First-principles data

| Crystal | Symmetry | System | Method | Calculated band gap energy at the crystal face [eV] |
|---|---|---|---|---|
| CsP7 | Pbcm | (110) surface, ending in 2 Cs over P | r2SCAN+rVV10 | 1.40 |
| monoclinic Ag2PdP2O7 (20-1) surface | C2/c | terminated by half a plane of PdO2, with O beneath | DFT (r2SCAN) | 1.40 |
| orthorhombic ordered MgSe0.75S0.25 (110) surface | Pmn21 | MgS-terminated, with MgSe beneath | r2SCAN+rVV10 | 3.49 |
| monoclinic SnV4O12 (100) surface | C2 | terminated by 2 O (out of 3 O), with O, O, V, V, O (out of 3 O) and O beneath | DFT (r2SCAN) | 2.22 |
| monoclinic Na2CuF4 (11-1) surface | P21/c | NaF-terminated, with F, F, NaF and 2 Cu beneath | DFT (r2SCAN) | 1.72 |
| rhombohedral Sb2TeSe2 (01-15) surface | R-3m | Se-terminated, with Sb2Te beneath | r2SCAN+rVV10 | 0.51 |
| CeSc3(BO3)4 | R32 | (01-12) surface, ending in half a plane of O over ScB, half a plane of O and O | r2SCAN+U | 2.06 |
| orthorhombic Ba5Nb2O10 (110) surface | Cmc21 | terminated by half a plane of Ba4O2, with O beneath | DFT (r2SCAN) | 2.89 |
| orthorhombic Ca2ZrO4 (110) surface | Pbam | Ca-terminated, with O beneath | DFT (r2SCAN) | 2.79 |
| tetragonal ordered ZnSe0.2S0.8 (100) surface | I-4m2 | Zn5SeS4-terminated, with Zn5SeS4 beneath | DFT (r2SCAN) | 2.43 |
| NaCrF6 | Pnma | (001) surface, ending in F over 2 F and Cr | r2SCAN+U | 0.30 |
| melilite-type Y2Be2GeO7 (101) surface | - | Y-terminated, with O beneath | DFT (r2SCAN) | 4.53 |